Simulation summary

DFT (PBEsol) gives orthorhombic Cs2KMoBr3F3 [Fmm2] (remark: doubtful: the cell and its end members may not have kept one structure) an energy of mixing ΔE_mix (reference states: Cs2KMoBr6 and Cs2KMoF6, both in space group Fm-3m) of 46.99 meV/atom.